Simulation summary

| crystal | symmetry | system | method | remark | result | lab value |
|---|---|---|---|---|---|---|
| TiMn2B4 | Immm | - | r²SCAN | - | formation energy from the elements -0.7 eV per atom | - |
| RhSn2 | Pnma | - | BEEF-vdW | - | average DOS within approximately ±0.4 eV of the Fermi level 0.482 states/eV per atom | - |
| CuScO2 | Fdd2 | - | HSE06 | - | calculated E_gap 3.6 eV | CuScO2 (phase not stated): band gap 3.5 eV |
| Ir5Ag | P4/mmm | - | GAM | without LO-TO splitting | top zone-centre optical mode 202 cm⁻¹ | - |
| InAl4N4As | I-4 | - | GGA-PBEsol | - | V/N 13 Å³ per atom | - |
| C2H6Cd | P21/c | under 4 GPa | rVV10 | without LO-TO splitting | top zone-centre optical mode 3113 cm⁻¹ | - |
| In3P2Sb | I4/mmm | - | HSE06 | - | V/N 23 Å³ per atom | - |
| Hf2TiS4Se2 | Cm | - | r2SCAN+D3(BJ) | - | hole effective mass mh* harmonically averaged over directions 0.298 m_e | - |
| LaTlTe2 | R-3m | - | optB88-vdW | - | compression modulus 31 GPa | - |
| HfIn2F8 | C2/m | - | GGA-PBEsol | without LO-TO splitting | top zone-centre optical mode 608 cm⁻¹ | - |
| InSb (indium(III) antimonide) | Cmcm | shear strain of +3% between the [010] and [100] directions | r²SCAN | - | average DOS within approximately ±0.4 eV of the Fermi level 0.382 states/eV per atom; tangential stress 0.738 GPa | - |
| CaPt2AlSi | P4/nmm | - | GGA-PBEsol | - | formation energy from the elements -1.0 eV per atom | - |
| K4Ag3AuZr2S8 | C2 | uniaxial strain ε = -0.8% along [001] | GGA-PBEsol | doubtful | hole effective mass mh* harmonically averaged over directions 0.780 m_e | - |
| Fe2Ir2Co2GaSi | P-4m2 | - | LDA | - | average DOS within approximately ±0.2 eV of the Fermi level 0.840 states/eV per atom; spin polarization ratio near the Fermi energy -31.93 %; polycrystalline shear modulus in the Voigt-Reuss-Hill approximation 72.82 GPa; VRH Young's modulus 199.2 GPa; C11 328.1 GPa; C12 173.3 GPa | - |
| Hf3VSe8 | R-3m | - | LDA | doubtful: it includes the strain energy of another functional's geometry | formation energy from the elements -1.1 eV per atom | - |
| Ni9GeSb2 | P4/mmm | -2% uniaxial strain along [001] | HSE06 | - | calculated E_gap 0.0 eV | - |